DFT results

According to LDA, the (001) surface of TaNb2C3 (space group I4/mmm) (20.2 Å film) has a density of states within about 0.2 eV of the Fermi level of 0.325 states/eV per atom.